{"compound": "C4 Ti7 V1", "space_group": "R3m", "method": "r²SCAN", "formation energy per atom [eV/atom]": -0.75}
{"compound": "Cd1 H6 Pt1", "space_group": "R3̄", "method": "rSCAN", "remark": "doubtful: it includes the strain energy of another functional's geometry", "formation energy per atom [eV/atom]": 0.03}
{"compound": "Co2 Dy1 Ti2", "space_group": "I4/mmm", "method": "BEEF-vdW", "remark": "doubtful: it includes the strain energy of another functional's geometry", "formation energy per atom [eV/atom]": -0.20}
{"compound": "Cd3 Mg1 O4", "space_group": "Pmmm", "method": "r²SCAN", "formation energy per atom [eV/atom]": -1.63}
{"compound": "Cu4 Hf1 Hg1", "space_group": "F4̄3m", "method": "r²SCAN-L", "formation energy per atom [eV/atom]": -0.08}
{"compound": "Hf1 Pt6 Sr3 Ti2", "space_group": "Cmmm", "method": "OFR2", "formation energy per atom [eV/atom]": -0.84}
{"compound": "LaI3", "space_group": "Cmcm", "observed": "formation enthalpy -656.9 kJ/mol (298 K)", "method": "rev-vdW-DF2", "formation energy per atom [eV/atom]": -1.94}
{"compound": "O4 Pb1 Si1", "space_group": "P2/c", "method": "r²SCAN", "formation energy per atom [eV/atom]": -1.85}
{"compound": "F6 Li1 Na1 Zr1", "space_group": "P312", "method": "r²SCAN", "formation energy per atom [eV/atom]": -3.63}
{"compound": "Cd1 Li2 S2 Se1 Si1 Te1", "space_group": "P1", "method": "PET-MAD-S 1.6 (machine-learned potential)", "formation energy per atom [eV/atom]": -0.97}
{"compound": "Cu1 Pt5", "space_group": "P6̄2m", "method": "GGA-PBEsol", "formation energy per atom [eV/atom]": 0.01}
{"compound": "Ge2 Si2 Ta3 Te4 Zr1", "space_group": "Fmm2", "method": "r²SCAN", "remark": "doubtful: it includes the strain energy of another functional's geometry", "formation energy per atom [eV/atom]": -0.46}
{"compound": "BiSbTe3", "space_group": "C2/m", "method": "r²SCAN", "remark": "doubtful: it includes the strain energy of another functional's geometry", "formation energy per atom [eV/atom]": -0.20}
{"compound": "Hg3 Mg1 O4", "space_group": "P4̄3m", "method": "GAM", "formation energy per atom [eV/atom]": -0.59}
{"compound": "Ag1 Li2 Sn1", "space_group": "F4̄3m", "method": "HSE", "formation energy per atom [eV/atom]": -0.38}
{"compound": "Ni1 P3 Si2", "space_group": "Imm2", "method": "GGA-PBEsol", "formation energy per atom [eV/atom]": -0.31}
{"compound": "Al2 O8 P1 Sb1", "space_group": "Cmmm", "method": "GGA-PBEsol", "formation energy per atom [eV/atom]": -2.33}
{"compound": "Mg6 Nb1 Pb3 V2", "space_group": "C2/m", "method": "MACE-MPA-0 (machine-learned potential)", "formation energy per atom [eV/atom]": 0.21}
{"compound": "Zr8In", "space_group": "I4/mmm", "method": "HSE", "formation energy per atom [eV/atom]": -0.08}
{"compound": "Ca2 S3 Sn1", "space_group": "P3̄m1", "method": "r²SCAN", "formation energy per atom [eV/atom]": -1.74}
{"compound": "Hf1 Pt4 V3", "space_group": "I4mm", "method": "OFR2", "formation energy per atom [eV/atom]": -0.51}
{"compound": "TaMo2C3", "space_group": "P-6m2", "method": "SevenNet-l3i5 (machine-learned potential)", "formation energy per atom [eV/atom]": -0.18}
{"compound": "Ca2 Li1 N1 S1", "space_group": "P4/mmm", "method": "RPA@r²SCAN", "formation energy per atom [eV/atom]": -1.39}
{"compound": "In3Al3P5Bi", "space_group": "Cm", "method": "vdW-DF3-opt1", "remark": "doubtful: it includes the strain energy of another functional's geometry", "formation energy per atom [eV/atom]": -0.28}